Q: What does transition-state theory on r2SCAN+rVV10 give for the reaction O-H* + MoCl5 → O-MoCl4* + HCl at a full inhibitor layer of butyltrihydroxysilane (bound by Si(nBu)(OH)3 + H* → SiC4H11O2* + H2O; 2.8 per nm²), less one molecule per cell, on amorphous SiO2 with 4.1 OH per nm² (1.45 nm² cell, gas at 10 Pa) (remark: not checked against measurements; one patch of a glass that a learned potential made; the slab has a lower form; with estimated vibrations)?
A: The log10 of the net rate per site in s⁻¹, ignoring competing reactions (250 °C) is -0.6, the log10 of the net rate per site in s⁻¹, ignoring competing reactions (400 °C) is -0.8 and the log10 of the net rate per site in s⁻¹, ignoring competing reactions (550 °C) is -1.0.

Task: estimate the transition-state theory on ωB97M-V//r2SCAN+rVV10 result for the reaction [C4H7O2]* + HfCp(NMe2)3 → NMe2* + [C4H7O2]Hf(C5H5)(NMe2)2* (HfCp(NMe2)3 = (cyclopentadienyl)tris(dimethylamido)hafnium) at a full inhibitor layer of butanoic acid (bound by nPrCOOH + OH* → C4H7O2* + H2O; 5.0 per nm²) on a-HfO₂ with a surface OH coverage of 6.7 per nm² (supercell area 1.19 nm², p_gas = 10 Pa) (remark: not checked against measurements; from a constrained structure, not a true saddle; one patch of a glass that a learned potential made; the final products' energy is unknown; with estimated vibrations).
Answer: log10 of the net rate per site in s⁻¹, ignoring competing reactions (150 °C) -40.6, log10 of the net rate per site in s⁻¹, ignoring competing reactions (250 °C) -34.2 and log10 of the net rate per site in s⁻¹, ignoring competing reactions (350 °C) -29.9

Task: estimate the transition-state theory on rev-vdW-DF2//r2SCAN+rVV10 result for the reaction Ru(dmbd)(CO)3 → Ru(dmbd)(CO)3* (between the inhibitors; Ru(dmbd)(CO)3 = tricarbonyl(2,3-dimethylbutadiene)ruthenium) at a full inhibitor layer of ethanol (bound by EtOH → C2H5O* + ½ H2; 5.7 per nm²), less one molecule per cell, on bare ruthenium(0001) (supercell area 1.57 nm², p_gas = 10 Pa) (remark: not checked against measurements; from a constrained structure, not a true saddle; other bonds change too; the inhibitors move aside, over an unknown barrier; the top may be a constrained point on the way into the layer; with estimated vibrations).
Answer: log10 of the net rate per site in s⁻¹, ignoring competing reactions (150 °C) -20.3, log10 of the net rate per site in s⁻¹, ignoring competing reactions (250 °C) -16.9 and log10 of the net rate per site in s⁻¹, ignoring competing reactions (350 °C) -14.5

Task: estimate the transition-state theory on optB88-vdW//r2SCAN+rVV10 result for the reaction O-H* + HfCl4 → O-HfCl3* + HCl at a full inhibitor layer of butanethiol (bound by BuSH + OH* → C4H9S* + H2O; 5.2 per nm²) on a-InGaZnO₄ with a surface OH coverage of 6.9 per nm² (supercell area 1.16 nm², p_gas = 10 Pa) (remark: not checked against measurements; a higher saddle may lie on the way; from a constrained structure, not a true saddle; one patch of a glass that a learned potential made; the slab has a lower form; the true top may be higher; with estimated vibrations).
Answer: log10 of the net rate per site in s⁻¹, ignoring competing reactions (150 °C) -8.5, log10 of the net rate per site in s⁻¹, ignoring competing reactions (250 °C) -7.2 and log10 of the net rate per site in s⁻¹, ignoring competing reactions (350 °C) -6.4

Task: estimate the transition-state theory on r2SCAN+rVV10 result for the reaction HfCl4 → HfCl3* + Cl* at a full inhibitor layer of thiophene (bound by thiophene → C4H4S*; 2.7 per nm²) on bare tungsten(110) (supercell area 1.48 nm², p_gas = 10 Pa) (remark: not checked against measurements; from a constrained structure, not a true saddle; the product can fall back, so it assumes a further step that takes 1 s; with estimated vibrations).
Answer: log10 of the net rate per site in s⁻¹, ignoring competing reactions (150 °C) -7.0, log10 of the net rate per site in s⁻¹, ignoring competing reactions (250 °C) -8.3 and log10 of the net rate per site in s⁻¹, ignoring competing reactions (350 °C) -9.2

Task: estimate the transition-state theory on HSE06-D3(BJ)//r2SCAN+rVV10 result for the reaction O-H* + SnCl4 → O-SnCl3* + HCl on a-Al₂O₃ with a surface OH coverage of 7.2 per nm² (supercell area 1.11 nm², p_gas = 10 Pa) (remark: r2SCAN+rVV10 missed its lab check on sticking probabilities; one patch of a glass that a learned potential made; other bonds change too; the adsorbed product is no minimum; the products lie above the transition state; the slab has a lower form).
Answer: log10 of the net rate per site in s⁻¹, ignoring competing reactions (150 °C) 2.9, log10 of the net rate per site in s⁻¹, ignoring competing reactions (250 °C) 4.1, log10 of the net rate per site in s⁻¹, ignoring competing reactions (350 °C) 4.1 and log10 of the net rate per site in s⁻¹, ignoring competing reactions (450 °C) 4.0

Task: estimate the transition-state theory on rev-vdW-DF2//r2SCAN+rVV10 result for the reaction BuSH → SBu* + H* (by S-H scission, opening one of the surface's Si-N bonds; BuSH = butanethiol) on non-crystalline Si₃N₄ with areal densities of 4.3 F and 4.3 NH per square nanometre (supercell area 1.16 nm², p_gas = 10 Pa) (remark: this method missed its lab check on sticking probabilities; its edge-sharing tetrahedra may be unusually reactive; one patch of a glass that a learned potential made; the product can fall back, so it assumes a further step that takes 1 s; the slab has a lower form).
Answer: log10 of the net rate per site in s⁻¹, ignoring competing reactions (150 °C) -8.3, log10 of the net rate per site in s⁻¹, ignoring competing reactions (250 °C) -9.2, log10 of the net rate per site in s⁻¹, ignoring competing reactions (350 °C) -9.9 and log10 of the net rate per site in s⁻¹, ignoring competing reactions (450 °C) -10.3

Q: What does transition-state theory on HSE06-D3(BJ)//r2SCAN+rVV10 give for the reaction O-H* + Ru(tmm)(CO)3 → O-Ru(CO)3(tmm·H)* (Ru(tmm)(CO)3 = tricarbonyl(trimethylenemethane)ruthenium) at a full inhibitor layer of (dimethylamino)trimethylsilane (bound by SiMe3(NMe2) + H* → SiC3H9* + C2H7N; 3.0 per nm²), less one molecule per cell, on hydroxylated monoclinic ZrO2(-111), with 4.5 bridging OH per nm² (1.33 nm² cell, gas at 10 Pa) (remark: not checked against measurements; the product can fall back, so it assumes a further step that takes 1 s; with estimated vibrations)?
A: The log10 of the net rate per site in s⁻¹, ignoring competing reactions (150 °C) is -13.1, the log10 of the net rate per site in s⁻¹, ignoring competing reactions (250 °C) is -13.2 and the log10 of the net rate per site in s⁻¹, ignoring competing reactions (350 °C) is -13.2.

Q: What does transition-state theory on rev-vdW-DF2//r2SCAN+rVV10 give for the reaction Hf(NMe2)4 → C8H23HfN4* + H* (by C-H scission; Hf(NMe2)4 = tetrakis(dimethylamido)hafnium) at a full inhibitor layer of (dimethylamino)dimethyl(octyl)silane (bound by SiMe2(nOct)(NMe2) → SiC12H28N* + ½ H2; 1.3 per nm²), less one molecule per cell, on bare copper(111) (supercell area 1.48 nm², p_gas = 10 Pa) (remark: not checked against measurements; assumes that the H is carried off; with estimated vibrations)?
A: The log10 of the net rate per site in s⁻¹, ignoring competing reactions (150 °C) is -1.1, the log10 of the net rate per site in s⁻¹, ignoring competing reactions (250 °C) is -1.9 and the log10 of the net rate per site in s⁻¹, ignoring competing reactions (350 °C) is -2.4.

Task: estimate the transition-state theory on HSE06-D3(BJ)//r2SCAN+rVV10 result for the reaction O-H* + MoOF4 → O-MoOF3* + HF on amorphous MoO₃ with 4.1 OH/nm² (model of the native oxide on Mo) (supercell area 1.46 nm², p_gas = 10 Pa) (remark: r2SCAN+rVV10 missed its lab check on sticking probabilities; a lower path may exist; from a constrained structure, not a true saddle; one patch of a glass that a learned potential made; other bonds change too; the product isn't quite the equation's; with estimated vibrations).
Answer: log10 of the net rate per site in s⁻¹, ignoring competing reactions (150 °C) -1.3, log10 of the net rate per site in s⁻¹, ignoring competing reactions (250 °C) -0.5, log10 of the net rate per site in s⁻¹, ignoring competing reactions (350 °C) 0.0 and log10 of the net rate per site in s⁻¹, ignoring competing reactions (450 °C) 0.3

Task: estimate the transition-state theory on rev-vdW-DF2//r2SCAN+rVV10 result for the reaction BuCCH → C6H10* (in which its C bonds to the surface's N; BuCCH = 1-hexyne) on bare TiN(100) (1.16 nm² cell, gas at 10 Pa) (remark: this method missed its lab check on sticking probabilities; the product can fall back, so it assumes a further step that takes 1 s; with estimated vibrations).
Answer: log10 of the net rate per site in s⁻¹, ignoring competing reactions (150 °C) -3.8, log10 of the net rate per site in s⁻¹, ignoring competing reactions (250 °C) -5.7, log10 of the net rate per site in s⁻¹, ignoring competing reactions (350 °C) -7.0 and log10 of the net rate per site in s⁻¹, ignoring competing reactions (450 °C) -7.9

Task: estimate the transition-state theory on optB88-vdW//r2SCAN+rVV10 result for the reaction MoOF4 → MoF4* + O* on bare molybdenum(110) (supercell area 1.12 nm², p_gas = 10 Pa) (remark: r2SCAN+rVV10 missed its lab check on sticking probabilities; a higher saddle may lie on the way; a lower path may exist; a structure isn't fully relaxed; with estimated vibrations).
Answer: log10 of the net rate per site in s⁻¹, ignoring competing reactions (150 °C) 4.3, log10 of the net rate per site in s⁻¹, ignoring competing reactions (250 °C) 4.2, log10 of the net rate per site in s⁻¹, ignoring competing reactions (350 °C) 4.2 and log10 of the net rate per site in s⁻¹, ignoring competing reactions (450 °C) 4.2

Q: What does transition-state theory on optB88-vdW//r2SCAN+rVV10 give for the reaction WF6 → WF5* + F* (with further changes of bonds) on disordered RuO2 layer on Ru(0001), with 3.8 OH per nm² (a model of ruthenium's native oxide) (1.57 nm² cell, gas at 10 Pa) (remark: r2SCAN+rVV10 missed its lab check on sticking probabilities; includes a rearrangement of the surface; its electronic state is in doubt; one patch of a glass that a learned potential made; other bonds change too; the product can fall back, so it assumes a further step that takes 1 s)?
A: The log10 of the net rate per site in s⁻¹, ignoring competing reactions (150 °C) is 3.9, the log10 of the net rate per site in s⁻¹, ignoring competing reactions (250 °C) is 1.4, the log10 of the net rate per site in s⁻¹, ignoring competing reactions (350 °C) is -0.7 and the log10 of the net rate per site in s⁻¹, ignoring competing reactions (450 °C) is -2.2.

Task: estimate the transition-state theory on optB88-vdW//r2SCAN+rVV10 result for the reaction O-H* + TiCl4 → O-TiCl3* + HCl on a-TiO₂ with a surface OH coverage of 4.1 per nm² (supercell area 1.46 nm², p_gas = 10 Pa) (remark: r2SCAN+rVV10 missed its lab check on sticking probabilities; a higher saddle may lie on the way; one patch of a glass that a learned potential made; the adsorbed molecule has a nearly broken bond).
Answer: log10 of the net rate per site in s⁻¹, ignoring competing reactions (150 °C) 4.3, log10 of the net rate per site in s⁻¹, ignoring competing reactions (250 °C) 4.2, log10 of the net rate per site in s⁻¹, ignoring competing reactions (350 °C) 4.2 and log10 of the net rate per site in s⁻¹, ignoring competing reactions (450 °C) 4.2

Q: What does transition-state theory on r2SCAN+rVV10 give for the reaction O-H* + MoO2Cl2 → O-MoO2Cl* + HCl on native oxide of Co metal (wurtzite CoO(0001) model, 5.7 bridging OH groups per nm²) (supercell area 1.40 nm², p_gas = 10 Pa) (remark: this method missed its lab check on sticking probabilities; a lower path may exist; a structure isn't fully relaxed; includes a rearrangement of the surface; other bonds change too; the adsorbed product is no minimum)?
A: The log10 of the net rate per site in s⁻¹, ignoring competing reactions (150 °C) is -4.5, the log10 of the net rate per site in s⁻¹, ignoring competing reactions (250 °C) is -1.3, the log10 of the net rate per site in s⁻¹, ignoring competing reactions (350 °C) is 0.8 and the log10 of the net rate per site in s⁻¹, ignoring competing reactions (450 °C) is 2.4.

Q: What does transition-state theory on optB88-vdW//r2SCAN+rVV10 give for the reaction O-H* + MoO2Cl2 → O-MoO2Cl* + HCl on amorphous WO₃ with 4.1 OH/nm² (model of the native oxide on W) (supercell area 1.46 nm², p_gas = 10 Pa) (remark: r2SCAN+rVV10 missed its lab check on sticking probabilities; a lower path may exist; one patch of a glass that a learned potential made; other bonds change too)?
A: The log10 of the net rate per site in s⁻¹, ignoring competing reactions (150 °C) is 2.5, the log10 of the net rate per site in s⁻¹, ignoring competing reactions (250 °C) is 1.8, the log10 of the net rate per site in s⁻¹, ignoring competing reactions (350 °C) is 1.4 and the log10 of the net rate per site in s⁻¹, ignoring competing reactions (450 °C) is 1.1.

Task: estimate the transition-state theory on optB88-vdW//r2SCAN+rVV10 result for the reaction Hf(NMe2)4 → Hf(NMe2)3* + NMe2* (Hf(NMe2)4 = tetrakis(dimethylamido)hafnium) on bare WC(0001), ending in W (supercell area 0.88 nm², p_gas = 10 Pa) (remark: r2SCAN+rVV10 missed its lab check on sticking probabilities; crowded by its periodic images; the product can fall back, so it assumes a further step that takes 1 s; with estimated vibrations).
Answer: log10 of the net rate per site in s⁻¹, ignoring competing reactions (150 °C) -7.8, log10 of the net rate per site in s⁻¹, ignoring competing reactions (250 °C) -6.4, log10 of the net rate per site in s⁻¹, ignoring competing reactions (350 °C) -5.5 and log10 of the net rate per site in s⁻¹, ignoring competing reactions (450 °C) -4.8